Simulation summary

formula, space group, system, method, remark, conduction band minimum below the vacuum level [eV], measured
monoclinic hafnium dioxide (001), No. 14, thickness t = 10.4 Å, DFT (LDA), "doubtful: the cells may differ in a second way, such as a distortion that only some of them made, so their differences needn't come from the stated change", 3.80, HfO2 (phase not stated): electron affinity = 2.5 eV
In2GaAlP4 (010), No. 8, thickness t = 6.0 Å, DFT-PBE, -, 4.33, -
Ge2PBr, No. 31, "two-dimensional crystal, 2 layers thick", vdW-DF-cx, -, 4.24, -
thallium gallium ditelluride (TlGaTe2), No. 140, "(100) surface plane, thickness t = 4.2 Å", DFT (LDA), -, 4.58, -
gallium(III) nitride (GaN), -, "thin (110)-oriented layer, about 11 Å thick, with boron in place of the outermost gallium", MS2, -, 4.83, -
KNaH2 (110), No. 123, thickness t = 10.3 Å, DFT (LDA), -, 1.35, -
dipotassium triselenide (K2Se3), No. 36, "(110) surface plane, thickness t = 6.0 Å", DFT-PBE, -, 2.75, -
KLi2PS4 (100), No. 121, thickness t = 6.5 Å, DFT-PBEsol, -, 2.76, -